reaction Hf(cyclo[CCHCHCHCH])(Cp)* → Hf(Cp)* + cyclo[CCHCHCHCH]* on Hf/N-terminated HfN(100) by rev-vdW-DF2 (remark: DFT didn't follow the whole path) -> Hf-C bond length in the transition state (breaking bond) 4.22 Å, TS imaginary mode frequency with a frozen slab (absolute value) 51 cm-1, transition-state net Bader charge of the adsorbate -1.01 e, zero-point energy correction to the forward activation energy -0.02 eV